The reaction MoCp2H2 → MoH(C5H5)2* + H* (MoCp2H2 = bis(cyclopentadienyl)dihydridomolybdenum) at a full inhibitor layer of acetylacetone (enol) (bound by Hacac → C5H7O2* + ½ H2; 2.7 per nm²), less one molecule per cell, on bare W(110) (1.48 nm² cell) was studied in rev-vdW-DF2//r2SCAN+rVV10 (remark: not checked against measurements), where its reaction energy (from the separated reactants to the adsorbed products) equals -2.43 eV.